Task: estimate the the RPA on a second structure type (on r²SCAN's orbitals) result for AuHgTe$_2$ in P2$_1$/c.
Answer: relative energy of the chalcopyrite polymorph in the random-phase approximation 83 meV per atom and absolute energy difference with respect to the chalcopyrite polymorph in the random-phase approximation 83 meV per atom